Simulation summary

Crystal	Symmetry	Case	Functional	Remark	Result
KMgBiCl6	P312	-	HSE06+BSE	-	binding energy of the lowest Q = 0 exciton 1.240 eV; optical gap (lowest bright exciton) 3.810 eV; real part of the complex refractive index at 589 nm with excitonic effects 1.996
LiZnSbO<sub>4</sub>	I-4	-	TASK	doubtful	hole effective mass m<sub>h</sub>* harmonically averaged over directions 5.338 m_e
BaLuO<sub>6</sub>I	P312	-	DD-r²SCANH+SOC	-	calculated band gap E<sub>g</sub> 5.98 eV
HgBe<sub>3</sub>S<sub>3</sub>Se	R3m	uniaxially strained by +1% along [11-20]	DFT (r2SCAN)	-	strain energy 0.562 meV/atom; tension-positive uniaxial stress 1.012 GPa